{"formula": "amorphous HfO2 surface with 6.7 F atoms per nm²", "case": "reaction MoCl5 → MoCl4* + Cl*, 1.19 nm² cell", "xc": "r²SCAN+rVV10", "remark": "one patch of a glass that a learned potential made; the slab has a lower form", "Bader charge of the reacting O atom at the transition state [e]": -0.98, "Bader charge of the reacting Hf atom at the transition state [e]": 2.72, "Bader charge of the reacting Mo atom at the transition state [e]": 2.22, "Bader charge of the reacting Cl atom at the transition state [e]": -0.67}